First-principles data

Task: estimate the PBE result for EuAg3Au2 (Cmmm) (remark: doubtful: it includes the strain energy of another functional's geometry).
Answer: formation energy referenced to the P6/mmm phases of EuAu5 and EuAg5 -18.00 meV atom⁻¹